Calculated properties

Crystal	Symmetry	System	Functional	Result
ZrV3C4	Pm-3m	-	optB88-vdW	volume per atom 10.2 A^3/atom
ZrNbMo4	P-3m1	on the lattice of WNbMo4	r²SCAN	nearest-neighbor distance averaged over all atoms 2.724 Å; mean distance d_avg of the 8 nearest atoms from the Zr site 2.761 Å